We ran PBEsol on the band of the symmetric N-H stretch of NH2 bonded to Si (one mode per cell) at the reacting site before the step N-H* + N-Hf(NH2)3* → (N)2Hf(NH2)2* + NH3 (earlier: HfCl4 binds at N-H and loses Cl as HCl, then NH3 replaces the grafted group's Cl with NH2, releasing HCl (three times)) on β-Si3N4(0001) surface terminated with 6.0 NH2 and 6.0 NH per nm² (1.5 nm² cell) (remark: not checked against measurements) and found that its surface-normal component of the infrared intensity per cell is 1.7 km/mol.
We ran LAK on r2SCAN geometries on GaAlAs2 (P-4m2) with Te on 6.25% of the As sites (1.4×10²¹ cm⁻³) (ordered alloy, periodic array of neutral dopants, at the undoped r2SCAN lattice, no spin-orbit coupling) (remark: not checked against measurements) and found that its number of free electrons per dopant atom is 1.
When the C–Y complex (C_O–Y_Hf) in ordered Hf0.5Zr0.5O2 [Pc] (polar orthorhombic phase, Hf and Zr in alternate (001) planes, charge 0, spin 1/2, on the O site with 2 Hf and 2 Zr at a mean 2.19 Å, about C1 symmetry, nucleus: O with 1 C at 1.43 Å, 2 Zr at 2.17 to 2.22 Å and 2 Hf at 2.58 to 2.73 Å, 1.43 Å from the atom with the most spin) is calculated with HSE06 (remark: this charge is never the stable one), the smallest-magnitude principal value of the ¹⁷O hyperfine tensor is 5.80 MHz, the intermediate-magnitude principal value of the ¹⁷O hyperfine tensor is 7.94 MHz, the ¹⁷O HFC principal value Aii (greatest in magnitude) is -49.0 MHz and the core-polarisation term of the isotropic ¹⁷O HFCC is 14.3 MHz.
We ran HSE06 at r2SCAN's lattice on the Al–vacancy complex (Al_Si–V_C) in 4H-SiC (4H polytype, charge -2, Cs symmetry) and found that its average distance between the defect Al atom and 3 neighboring C atoms is 2.068 Å.
When Sn_4/ZrN(100) (clean surface) (lowest form found, unreacted with the surface) is calculated with RPBE (remark: the same calculation in r2SCAN+rVV10 missed its lab check), the cluster binding energy per atom vs. separated adatoms on the surface (positive = bound) is -0.10 eV, the E_bind per atom, free-atom reference (positive = stable) is 2.74 eV and the fragmentation energy, N → 2 + 2 atoms, both fragments adsorbed is -0.21 eV.
We ran LAK on r2SCAN geometries on an In atom (bonded to 5 O; 3.82 Å from the defect) at an O vacancy (charge 0; the missing O was bonded to 2 In, 1 Ga and 1 Zn; nearest metals Ga at 1.4 Å, In at 2.0 Å, In at 2.2 Å, Zn at 2.6 Å and Ga at 3.2 Å) in amorphous In-Ga-Zn oxide (In:Ga:Zn = 3:1:1) (remark: such values missed their lab check, which had only other elements; a learned potential made the glass; it may ionize in a larger cell; the sign means little, as η is near 1) and found that its ¹¹⁵In NQCC (C_Q) is 292 MHz.
We ran harmonic transition-state theory on r2SCAN+rVV10//rev-vdW-DF2 on N–O bond scission of NO* to N* + O* over the Al/Ru termination of RuAl(110) (remark: the same calculation in rev-vdW-DF2 missed its lab check on barriers; the slab's lower magnetic state isn't used) and found that its 200 °C forward rate constant, log10(k/s⁻¹) is 10.9, its 300 °C forward rate constant, log10(k/s⁻¹) is 11.1, its 400 °C forward rate constant, log10(k/s⁻¹) is 11.2 and its lg(k_rev/s⁻¹) at 300 °C, site-normalised, unit coverages is -10.1.
When the band of the antisymmetric Ru-O stretch of O bonded to Ir and Ru (one mode per cell) at the reacting site after the step RuO4 → RuO3* + O* on bare iridium (111) substrate (1.0 nm² cell) is calculated with rev-vdW-DF2 (remark: not checked against measurements; the product may have lower forms), the surface-normal component of the infrared intensity per cell is 0.0 km/mol.
We ran PBEsol on HSE06 geometries on Nb on Ga's site in wurtzite GaN [P63mc] (charge 0, spin 1, about C3v symmetry, nucleus: Nb with 4 N at 2.06 to 2.16 Å, part of the defect and with the most spin) and found that its net unpaired spin inside the atomic Voronoi polyhedron is 1.335 electrons.
We ran PBEsol on r2SCAN+rVV10 geometries on defective anatase TiO2 (12 f.u. cell, 4 Ti → P, 1 Ti vacancy) (lowest arrangement found, stress-free, space group P1, the ideal anatase cell's axes a ≤ b) (remark: not checked against measurements; the anatase cell is partly reconstructed) and found that its mean Z*aa(Ti) is 5.60 e, its mean Born effective charge Z*bb of Ti is 5.46 e, its avg. Ti Born effective charge (BEC, cc component) is 5.24 e, its mean Z*aa(P) is 4.66 e, its mean Born effective charge Z*bb of P is 4.53 e and its avg. P Born effective charge (BEC, cc component) is 4.19 e.
When Cl at the Σ75 (3 -4 0)/(2 -11 10) 52.2° asymmetric GB in CsCl-type NiAl (lowest arrangement found, 3.25 solute atoms per nm²) is calculated with r²SCAN (remark: not checked against measurements; the solute changed the boundary's structure; counted from an added atom in the bulk, though it's lower there on a host's site; a lower structure may exist), the segregation energy from an interstitial site in bulk NiAl (negative if bound) (mean per solute atom) is -5.86 eV.
When V2AlC [P6_3/mmc] (MAX-phase structure, in shear on (0001) along [1-100], other stresses relaxed) is calculated with r²SCAN, the strain energy at 13.1% shear strain is 87.4 meV per atom and the strain energy at 14% shear strain is 96.2 meV per atom.
When a Ga atom (bonded to 5 O at 1.87 to 2.16 Å) in amorphous Ga-Zn oxide (Ga:Zn = 2:1) (defect-free, quenched sample 8) is calculated with r²SCAN (remark: such values missed their lab check; a learned potential made the glass), the ⁷¹Ga QCC (C_Q) is -3.2 MHz and the quadrupole asymmetry parameter η is 0.30.
When ruthenium thermal ALD on the Ru(10-15) surface by alternating Ru(Me-amd)2(CO)2 and O2 pulses (doses: 10 Pa for 2 s then 100 Pa for 10 s, with 5 s purges, Me-amd: N,N'-dimethylacetamidinate) is calculated with a mean-field microkinetic model on rev-vdW-DF2 (worse than guessing on published processes) (remark: this model missed its lab check; every site acts as a step edge in the model; the precursor already loosens a ligand as it lands; the model has no sink for the precursor's carbon, so any that stays limits growth; no sign that the precursor is stable; saturation is unsure, as dense layers rebuild the surface; rests on which adsorbates are assumed to crowd each other; the precursor may go on decomposing, so the real window may end far lower; the film may be impure; by-products leave only because the model's crowding weakens their binding), the upper temperature limit of the ALD window (scanned from 50 to 400 °C) is 400 °C.
When the recoil ejection of Cl from the surface of HCl-modified H-Si(110) (originally one H on each top Si, 2.4 HCl/nm² added) (kick along the outward normal to the Cl atom, which has 1 Cl-Si bond to the surface and lies 1.01 Å below the highest atom, 1.25 nm² cell at 0 K) is calculated with r²SCAN (remark: this method missed its lab check on differences between elements' cohesive energies), the frozen-geometry removal energy E_rem of neutral Cl is 4.57 eV.
When the cleavage of the Ga–P bond by H3PO4 in water for the Ga(OH)2(H2O)-PH2 cluster model of GaP (3 further explicit waters, etchant at 1 mol/L, a path on which the metal first binds the new group) is calculated with LC-ωPBE-D3(BJ)/SMD//B3LYP-D4 (remark: this method missed its lab check; the metal has fewer neighbors than in many solids, so may react far more easily than its film; the metal may hold too few waters; ωB97M-V's barriers on metals are below measured ones), the log10 of the per-bond transition state theory rate in s⁻¹ at 25 °C in 1 M etchant is 2.9.
We ran RPBE//r2SCAN+rVV10 on the etch step CHF3(g) → CF2 (near the surface, with no covalent bond to it) + F (on 1 Ti) + H (on 1 O), with the surface's Ti-O parted (CHF3 breaking its C-F bond) on bare anatase TiO2(001) surface (1.28 nm² cell) (remark: not checked against measurements; a higher saddle may lie on the way; other bonds change too; the saddle covers only a later part of the step; the saddle covers only part of the step; the surface is metastable, as it has a lower form) and found that its backward reaction barrier is 0.17 eV.
When brittle cleavage along a (10-10) sheet of Zn solutes occupying Al lattice sites in AlN [P6_3mc] (wurtzite structure, 1.62 Zn per nm² or 1 per 4 primitive cells of the plane, neutral cell, cut between atomic planes 1.79 Å apart, with Al and N outermost on both sides) is calculated with r²SCAN, the maximum atomic moment m_max at a rigid cleavage opening of 0.25 Å is 0.39 μB, the maximum atomic moment m_max at a rigid cleavage opening of 0.45 Å is 0.40 μB, the maximum atomic moment m_max at a rigid cleavage opening of 0.65 Å is 0.42 μB, the maximum atomic moment m_max at a rigid cleavage opening of 0.9 Å is 0.43 μB, the maximum atomic moment m_max at a rigid cleavage opening of 1.4 Å is 0.49 μB and the maximum atomic moment m_max at a rigid cleavage opening of 2.2 Å is 0.53 μB.
When the splitting of surface-bound MoO2Cl2 into adsorbed MoO2Cl and one chlorine adatom on the silicon-terminated (110) face of Mo3Si precovered with 5.9 iodine atoms per square nanometer (1.35 nm² cell) is calculated with optB88-vdW//rev-vdW-DF2 (remark: the same calculation in rev-vdW-DF2 missed its lab check on clean surfaces' barriers; the barrier may be far too high, as the path may not begin at the reactant's lowest pose; the layer rearranges into a higher form than its reference, and a lower one may exist), the intrinsic activation energy of the surface step, from the adsorbed reactant is 1.16 eV and the apparent activation energy relative to the gas-phase reactant is 0.42 eV.
When the La–La complex (La_Hf–La_Hf) in monoclinic HfO2 [P2_1/c] (charge -1, spin 1/2, about C1 symmetry, nucleus: Hf with 7 O at 2.06 to 2.20 Å, 2.16 Å from the atom with the most spin) is calculated with HSE06 (remark: this charge is never the stable one; the isotropic part lacks core polarization), the A_iso(¹⁷⁷Hf) is -19.0 MHz and the ¹⁷⁷Hf anisotropic hyperfine parameter b (A∥ = a + 2b) is -0.73 MHz.
When interstitial He in TiSi2 [Cmcm] (most stable site, He next to 5 Si) is calculated with r²SCAN (remark: rough, from a coarse k-mesh), the defect relaxation volume is 8.3 Å^3.
We ran PBEsol on Pca2₁ HfO2 with 6.25% La on cation sites, compensated by vacancies on 1.56% of O sites (clamped to the polar phase's (111) plane at +2% biaxial strain, in its own lowest orientation, one quasi-random Hf30La2O63 cell) (remark: not checked against measurements) and found that its film energy relative to the polar orthorhombic phase (Pca2_1) film is 0.0 meV per formula unit.
When an O atom (bonded to 2 In and 2 Ga; to 3 In and 1 Ga without the defect; 2.03 Å from the defect) at an O vacancy (charge +2; the missing O was bonded to 2 In and 1 Ga; nearest metals Ga at 2.0 Å, In at 2.2 Å, In at 2.6 Å, In at 3.0 Å and Ga at 3.4 Å) in amorphous indium-gallium oxide (2:1 In:Ga) is calculated with r²SCAN (remark: not checked against measurements; a learned potential made the glass; without the cell's charged background, about 0.2 eV higher per unit of positive charge; with the core hole its sign may differ), the ΔEB(O 1s, initial state) with respect to the pristine-film O average is 0.14 eV and the initial-state oxygen 1s core-electron binding energy minus that of the same atom without the defect is 0.11 eV.
We ran B3LYP-D4/C-PCM on TS2 for Ge–O cleavage in Ge(OH)3-OGe(OH)3 (GeO2 cluster model) by F⁻ in water (no further explicit waters, etchant at 1 mol/L, associative path; at this point: Ge-O breaks) (remark: the vibrations don't confirm a saddle) and found that its distance between the central Ge and the leaving O is 2.900 Å and its magnitude of the imaginary frequency ν‡ is 29 cm^-1.